First-principles data

RPBE ΔSCF on r2SCAN+rVV10 geometries run on bare Mo(110) surface, C atom (in C5H13O2Si; bonded to 3 H and C) of reacted Si(nPr)(OMe)3 (split into C5H13O2Si (on Mo) and CH3O (on Mo)), coverage 0.65 per nm² (remark: its lab check passed, but had no case like this; other products may be lower) finished: core-level C 1s binding energy (from the Fermi level, calibrated to one measured line) = 284.91 eV
PBEsol ΔSCF on r2SCAN+rVV10 geometries run on amorphous SiO2 with 4.1 OH groups/nm², C atom (in C4H10OSi; bonded to 3 H and C) of the adsorbed product of the step O-H* + O-Si(nPr)(OMe)2* → (O)2Si(nPr)(OMe)* + MeOH (earlier: Si(nPr)(OMe)3 binds at O-H and loses OMe as MeOH), coverage 0.69 per nm² (remark: its lab check passed, but had no case like this; one small patch, and a learned potential made the glass; the surface is metastable, as it has a lower form; the product may have lower forms) finished: core-level C 1s binding energy (from the vacuum level of the adsorbate-free surface, calibrated to one measured line) = 290.64 eV
RPBE ΔSCF on r2SCAN+rVV10 geometries run on H-covered Ru(0001) (θ = 1 ML, fcc sites), C atom (bonded to 3 H and N; one of 8 alike) of intact adsorbed Zr(NMe2)4, coverage 0.99 per nm² (remark: its lab check passed, but had no case like this; partly dissociated, with a bond stretched by over 18%; a bond of the surface opens) finished: core-level C 1s binding energy (from the Fermi level, calibrated to one measured line) = 285.28 eV
HSE06 ΔSCF on r2SCAN+rVV10 geometries run on OH-terminated m-HfO2(-111) (terminal OH: 2.3 nm⁻², bridging OH: 2.3 nm⁻²), C atom (bonded to 3 H and S) of intact adsorbed MeSH, coverage 0.76 per nm² (remark: its lab check passed, but had no case like this) finished: core-level C 1s binding energy (from the vacuum level of the adsorbate-free surface, calibrated to one measured line) = 290.51 eV